Calculated properties

ZrSc3Ag3Se8 (R-3m, no. 166) by HSE06 => calculated min. direct gap 1.75 eV, calculated SOC-corrected band gap 1.44 eV, calculated minimum direct band gap with spin-orbit coupling 1.61 eV
FeRaO2Br (Cmcm, no. 63) by HSE06 => calculated min. direct gap 1.74 eV, calculated SOC-corrected band gap 1.74 eV
Rb3Ag2CoF9 (C2/m) by HSE06 => calculated min. direct gap 0.28 eV
CaBa3Se4 (Cmmm, no. 65) by HSE06 => calculated min. direct gap 2.76 eV, calculated SOC-corrected band gap 2.58 eV, calculated minimum direct band gap with spin-orbit coupling 2.61 eV
CuCeCaSe3 (Cmcm, no. 63) by HSE06 => calculated min. direct gap 2.22 eV
C8H16Br2CuN8O2 (P2_1/c, no. 14) by HSE06 => calculated min. direct gap 3.16 eV
CeLi2RbBr6 (R-3, no. 148) by r²SCAN+U => calculated min. direct gap 2.14 eV
ZnGaAlSe4 (I-4) by HSE06 => calculated min. direct gap 3.00 eV, calculated SOC-corrected band gap 2.86 eV, calculated minimum direct band gap with spin-orbit coupling 2.86 eV